MgZn4S5 in P3m1 by DFT (r2SCAN) → electronic permittivity by r2SCAN 5.03
Fe5Pd in Cmmm, (010) surface by DFT (r2SCAN) → adsorption energy of O by r2SCAN -1.14 eV, adsorption energy of N by r2SCAN -1.19 eV, adsorption energy of N less that of O by r2SCAN -0.054 eV